According to r²SCAN+rVV10, the reaction AlH3(NMe3) → AlH2(NMe3)* + H* (AlH3(NMe3) = trihydrido(trimethylamine)aluminium) at a full inhibitor layer of aniline (bound by aniline → C6H6N* + ½ H2; 5.4 per nm²), less one molecule per cell, on Cu(111) (clean surface) (cell footprint 1.48 nm²) (remark: other bonds change too) has a Bader charge of the reacting Cu atom at the transition state of 0.06 e, a Bader charge of the reacting Al atom at the transition state of 2.21 e and a Bader charge of the reacting H atom at the transition state of -0.42 e.